## Si-terminated NiSi2(111) with subsurface interstitial O, 2.0 O atoms/nm², most stable site up to 2.58 Å deep
RPBE on rescaled rev-vdW-DF2 geometries results
remark: the same calculation in rev-vdW-DF2 missed its lab check on pure metals
absorption energy (O taken from gaseous H2O minus H2, negative if exothermic): 1.26 eV
energy relative to O on the surface: 0.95 eV

## polar orthorhombic Hf0.5Zr0.5O2 (space group Pca2_1) with 6.25% of the cations replaced by La and 6.25% by Ta, (001) film at 0% biaxial strain, one quasi-random Hf14Zr14La2Ta2O64 cell, single domain, axis 1 the long one and 3 along the polarization as counted from fluorite
LDA results
remark: not checked against measurements
piezoelectric constant d33,f of a clamped film (along its normal): -4.91 pm/V

## In-Ga-O in the amorphous phase (In:Ga at. ratio 2:1), Ga atom (bonded to 4 O; 3.94 Å from the defect) at an O vacancy holding two H (charge 0; as two H on metals; the missing O was bonded to 3 In and 1 Ga; nearest metals Ga at 1.9 Å, In at 2.2 Å, In at 2.3 Å, In at 2.5 Å and In at 3.4 Å)
r²SCAN results
remark: not checked against measurements; a learned potential made the glass; with the core hole its sign may differ
initial-state Ga 1s binding-energy shift (relative to its element's mean in the defect-free film): 0.11 eV
initial-state Ga 1s binding-energy shift (relative to the same atom without the defect): 0.00 eV

## a-InGaZnO (In:Ga:Zn = 3:1:1), In atom (bonded to 5 O; 3.33 Å from the defect) at interstitial H (charge -1; as H on metal; nearest metals In at 1.8 Å, Zn at 1.9 Å, Ga at 2.7 Å, In at 2.9 Å and In at 3.3 Å)
r²SCAN results
remark: such values missed their lab check, which had only other elements; a learned potential made the glass; usually not the lowest form at this charge
quadrupole coupling C_Q of ¹¹⁵In: -106 MHz
field-gradient asymmetry η: 0.34

## loss of one H atom from adsorbed TaHF4 to the surface, forming TaF4* and H*, on Al-terminated Al3Ta(110)
RPBE//rev-vdW-DF2 results
remark: this method puts whole depositions too far uphill
reaction energy (each species adsorbed separately): 0.26 eV

## zirconium trialuminide (I4/mmm), random distribution of Al on the Zr sublattice, D023 structure, 2.9 per 100 lattice sites, or 12% of the Zr sites, atoms at rest, averaged over directions
r2SCAN + Kubo-Greenwood on PBEsol geometries results
remark: not checked against measurements
residual resistivity: 93.4 μΩ cm
residual resistivity per defect concentration: 32 μΩ cm per % of sites

## gas-phase reaction MoHCl3(PMe3)2 → MoCl2(PMe3)2 + HCl
ωB97M(2)//PBE0-D3(BJ) results
remark: not checked against measurements; the products need a change of spin
activation enthalpy at 298 K (one step): 176.2 kJ/mol

## HfCl4 adsorbed on α-cristobalite SiO2(101) with 4.9 OCH3 per nm², coverage 0.61 per nm², intact
RPBE-D3//r2SCAN+rVV10 results
remark: not checked against measurements; distant slab atoms move, so it may depend on the cell's size
adsorption energy (negative if bound): -0.54 eV

## clean Si(001)-2x1, reaction Si3H8(g) → Si3H7* + H* (dissociative adsorption) at neighbouring atoms of two dimers in one row (bare Si and bare Si), 2.36 nm² cell
HSE06-D3(BJ)//r2SCAN+rVV10 results
remark: r2SCAN+rVV10 missed its lab check on barriers; other bonds change too
reverse barrier: 3.19 eV

## baddeleyite-type hafnium oxide, Au at the Hf position, charge -3
r²SCAN results
remark: such values missed their lab check
initial-state O 1s binding-energy shift from the perfect crystal (one atom 3.4 Å from the defect's centre, the lower in value of 2 sorts there): -0.52 eV
initial-state O 1s binding-energy shift from the perfect crystal (mean over 2 atoms 3.4 Å from the defect's centre, the higher in value of 2 sorts there): -0.43 eV
initial-state O 1s binding-energy shift from the perfect crystal (one atom 3.8 Å from the defect's centre): -0.73 eV
initial-state O 1s binding-energy shift from the perfect crystal (one atom 3.9 Å from the defect's centre): -0.38 eV

## Hf(OtBu)4 adsorbed on β-Si3N4(0001) with 6.0 F and 6.0 NH per nm², coverage 0.67 per nm², intact
r2SCAN+rVV10 results
remark: not checked against measurements
adsorption energy (negative if bound): -0.84 eV

## wurtzite beryllium oxide (P6_3mc), Hf at the Be position, charge +2
r²SCAN results
remark: rough, as an atom is too loosely held to be harmonic
stretching force constant between Hf and O (the 3 nearest O): 24.7 eV/Å²
stretching force constant between Hf and O (the 4th nearest O): 19.2 eV/Å²

## RuO4/α-Al2O3(0001) adsorption system, bare surface, coverage 0.73 per nm², intact
r2SCAN+rVV10 results
remark: the gap nearly closes, so it's sensitive to the cell and method
deformation energy of the surface: 1.89 eV
deformation energy of the adsorbate: 0.47 eV
interaction energy of the deformed adsorbate and surface: -3.92 eV
nonlocal dispersion term of the adsorption energy: -0.32 eV
zero-point energy change on adsorption: -0.01 eV
highest harmonic wavenumber of the adsorbate: 950 cm-1

## dissociation step EtC5H5(ad) → EtC5H4(ad) + H(ad) on the Co(0001) facet, EtCpH: 1-ethylcyclopentadiene
RPBE//rev-vdW-DF2 results
remark: not checked against measurements
reaction energy (each species adsorbed separately): -0.60 eV

## rutile titanium dioxide, interstitial Ru
HSE results
remark: a lower state may be missing; a charge may not be stable; this method missed its lab check on levels
emission width at 300 K (hole capture at charge +3): 0.62 eV

## HCOO* → HCO* + O* on Mo(110)
optB88-vdW//rev-vdW-DF2 results
remark: the same calculation in rev-vdW-DF2 missed its lab check
activation barrier from the adsorbed reactant: 0.19 eV

## (001) face of bare monoclinic WO3, ordered monolayer of the carboxylic acid C9H18O2 (R-COOH → RCOO* + H*, R = octyl, H* on a surface anion), 1.84 molecules per nm², 1 per cell
BEEF-vdW on rev-vdW-DF2 geometries results
remark: this kind of calculation missed its lab check; such changes were mostly too negative; protons moved, so the layer isn't quite the equation's product
change in work function on coating (the step in the vacuum level, with no band bending): -1.28 eV

## gaseous SI2, name: sulfur diiodide
ωB97M-V without VV10//ωB97X-D3(BJ) results
dipole moment: 0.44 D

## F dopant at the O site of amorphous In-Ga-O with cation ratio In:Ga = 3:1, at an O site originally bonded to Ga at 1.95 Å, In at 2.14 Å, In at 2.26 Å, In at 2.45 Å, Fermi level at the conduction band minimum, against ½F2 and ½O2
DD-PBE0 results
remark: a learned potential made the glass; not checked against measurements; one site in one model; includes a lasting rearrangement of the glass
formation energy (charge -1): 1.92 eV

## gas-phase reaction ZnCl(NHEt) → ZnCl(NH2) + C2H4
transition-state theory on ωB97M-V//PBE0-D3(BJ) results
remark: not checked against measurements
log10 of the high-pressure rate constant in s⁻¹ (200 °C): -17.6
log10 of the high-pressure rate constant in s⁻¹ (300 °C): -12.3
log10 of the high-pressure rate constant in s⁻¹ (400 °C): -8.5

## C2H5 adsorbed on Co/Si-terminated CoSi(100) precovered with 15.4 Si per nm², 1.17 nm² cell
r2SCAN+rVV10//rev-vdW-DF2 results
remark: the same calculation in rev-vdW-DF2 missed its lab check on clean surfaces; the surface itself rearranges; the layer rearranges into a higher form than its reference, and a lower one may exist; the slab's lower magnetic state isn't used
formation energy (against CH4(g) and H2(g)): 0.39 eV
change in adsorption energy from the clean surface (positive if weaker): -0.36 eV

## gas-phase fragmentation of precursor ion HN3⁺ to product ion N2⁺ and neutral NH, parent molecule: hydrazoic acid
ωB97M-V//ωB97X-D3(BJ) results
remark: not checked against measurements; unsure, as CCSD(T) disagrees
dissociation energy at 0 K: 5.98 eV

## gas-phase reaction Hf(OH) → Hf + OH
r2SCAN-D4//PBE0-D3(BJ) results
remark: not checked against measurements; spin-orbit coupling is treated only roughly
bond dissociation enthalpy at 298 K: 526.7 kJ/mol

## bare W(110), reaction HfI4 → HfI3* + I* at a full inhibitor layer of trimethoxy(propyl)silane (bound by Si(nPr)(OMe)3 → SiC5H13O2* + CH2O* + ½ H2; 2.0 per nm²), 1.48 nm² cell
rev-vdW-DF2//r2SCAN+rVV10 results
remark: not checked against measurements; from a constrained structure, not a true saddle; the inhibitors move aside, over an unknown barrier
transition-state energy (relative to the separated reactants): -0.27 eV
activation barrier (from the adsorbed state): 0.38 eV
shift of the transition-state energy by the inhibitor (inhibited less uninhibited surface, each at its best site): 4.43 eV

## Σ = 19 (331)[1-10] symmetrical tilt GB in fcc Au
RPBE results
remark: not checked against measurements
work of separation: 0.96 J/m²

## gas-phase ion-pair formation e⁻ + ZrF4(OMe2) → ZrF4⁻ + Me2O⁺ + e⁻
PBE0-D3(BJ)//ωB97X-D3(BJ) results
remark: not checked against measurements
thermochemical threshold energy at 0 K: 9.81 eV

## gaseous LaCl, name: lanthanum monochloride
r2SCAN-D4//ωB97X-D3(BJ) results
remark: not checked against measurements
anion vertical detachment energy: 0.94 eV

## Chevrel-phase SnMo6Se8, r2SCAN structure
r2SCAN + Boltzmann transport with a constant relaxation time results
remark: this method missed its lab check on Hall coefficients for a constant mean free path; the mean Hall coefficient's sign depends on the scattering that is assumed
ordinary weak-field Hall coefficient at 295 K (negative if electron-like) (field along a): 0.725 ×10⁻¹⁰ m³/C
ordinary weak-field Hall coefficient at 295 K (negative if electron-like) (field along c): -13.7 ×10⁻¹⁰ m³/C
ordinary weak-field Hall coefficient at 295 K (negative if electron-like) (averaged over directions): -4.08 ×10⁻¹⁰ m³/C

## Cu native-oxide surrogate, Cu2O(100) with 5.6 bridging OH per square nanometer, reaction O-H* + CoCp(CO)2 → O-Co(CO)2* + CpH (CoCp(CO)2 = dicarbonyl(cyclopentadienyl)cobalt), 1.43 nm² cell, gas at 10 Pa
transition-state theory on rev-vdW-DF2//r2SCAN+rVV10 results
remark: this method missed its lab check on sticking probabilities; its electronic state is in doubt; with estimated vibrations
log10 of the rate constant of the reaction from the adsorbed state in s⁻¹ (250 °C): -2.4

## polar orthorhombic (Pca21) ZrO2 with Y on 12.5% of the cation sites and Nb on 12.5% of the cation sites, stress-free, one quasi-random Zr24Y4Nb4O64 cell, lowest unconstrained path found for polarization reversal in 32 formula units
r2SCAN+rVV10 results
volume per cation site (at the transition state): 34.45 Å³
theoretical band gap (at the transition state): 3.66 eV

## defect complex V_O + 2 F near the heterointerface of an amorphous HfO2 film on amorphous InGa3Zn2O8, 0.1 Å into the amorphous HfO2 from interface 2
HISS results
remark: one site in one model; includes a wider rearrangement of the stack; the same calculation in HSE06 missed its lab check
transition level above valence band of amorphous InGa3Zn2O8 (+2/0): 1.61 eV

## a-InGaZnO4 (cooling rate 3 K/ps), Zn atom (bonded to 4 O; 3.93 Å from the defect) at an O vacancy (charge 0; the missing O was bonded to 1 Ga and 3 Zn; nearest metals Ga at 1.6 Å, Zn at 1.8 Å, Zn at 1.8 Å, Zn at 3.1 Å and Ga at 3.4 Å)
LAK on r2SCAN geometries results
remark: such values missed their lab check; a learned potential made the glass; the sign means little, as η is near 1
quadrupole coupling C_Q of ⁶⁷Zn: 19.6 MHz